Computed values

Crystal & Space group & System & Method & Remark & Result & experiment \\
\hline
Mg7SiN6 & Ibam & - & r²SCAN & - & atomic volume 11.3 Å³ per atom & - \\
molybdenum(III) fluoride & P6_322 & temperature: 300 & Boltzmann equation in the hybrid HSE06 & without scattering by spins & direction-averaged lattice thermal conductivity κ_lat at room temperature from the HSE06 phonon BTE 10.28 W/m-K; κL along the lowest-κ direction at room temperature (HSE06, BTE) 7.74 W/m-K; highest-to-lowest directional ratio of lattice thermal conductivity κl at room temperature obtained by solving the BTE with HSE06 1.98 & - \\
Y4CoSc3W4O24 & P1 & (010) surface & r2SCAN+rVV10 & - & E_surf 1.24 J/m² & - \\
Ni3BeZn2 & P4/mmm & - & r²SCAN & - & G-modulus 83 GPa; Young's modulus 216 GPa & - \\
strontium difluoride & P6_3/mmc & - & HSE06+D3 & - & HSE06 Raman efficiency of the most intense line above 50 cm⁻¹ 11.5 10⁻⁹ per cm and steradian; sum of HSE06 scattering efficiencies of all Raman peaks above 50 cm⁻¹ excluding longitudinal optical phonons 35.6 10⁻⁹ per cm and steradian; integrated intensity of the strongest Raman mode normalized to the total spectral area, calculated with HSE06 32 %; HSE06 maximum zone-center phonon frequency without the non-analytical term correction 449 1/cm & SrF2 (fluorite, Fm-3m): highest zone-centre phonon = 383 cm⁻¹ (300 K) \\
CuAuSiSe3 & Cc & - & r2SCAN+rVV10 & - & magnetic moment per atom 0.00 μB/atom & - \\
TmBiO3 & R-3 & - & r²SCAN & - & bulk modulus B0 93 GPa & - \\
Ac3Pd4 & R-3 & - & anisotropic Eliashberg theory in r2SCAN & - & anisotropic Eliashberg Tc (r2SCAN) 0.2 K & - \\
AgInGeTe4 & I-4 & - & r²SCAN & - & crystal density 5.53 g/cm^3; decomposition energy (negative if stable) 16 meV atom⁻¹; cohesive energy 2.83 eV/atom & - \\
monoclinic lanthanum orthovanadate & - & - & HSE06, with r2SCAN's spin-orbit correction & - & computed absorber energy bandgap (Eg) in the photodiode 5.15 eV & - \\
Nb3Be2Ga2Si2 & Immm & spin-orbit: if heavy & phonons alone in r2SCAN, at 300 K & - & ρph(300 K) 21.49 μΩ cm; electron λ_mfp (300 K, r2SCAN, any SOC correction applied) 11.3 nm & - \\
GaAl2As3 & P63mc & - & r2SCAN+rVV10 & - & formation energy per atom -0.55 eV/atom & - \\
Sc4GaS3 & Pm-3m & - & r²SCAN & - & crystal density 3.87 g/cm^3; decomposition energy (negative if stable) 33 meV atom⁻¹; N(EF) 0.31 per eV per atom & - \\
Ca2HBr2F & P4_2/nmc & - & r2SCAN+rVV10 & - & atomic volume 19.6 Å³ per atom & - \\
ScGe3 & Cmcm & (111)-oriented surface & r²SCAN & - & E_surf 1.03 J/m² & - \\
CaCuO2 & P4/mmm & temperature: 300 & r2SCAN+U & - & four-phonon scattering fraction for heat-carrying modes at room temperature from the Boltzmann transport equation with r2SCAN+U 14.9 %; thermal-conductivity-weighted median phonon mean free path Λ50 at room temperature (Boltzmann transport, r2SCAN with Hubbard U) 9.4 nm; Δκ_lat/κ_lat on full isotopic enrichment of every element (r2SCAN+U, 300 K) 1.4 % & - \\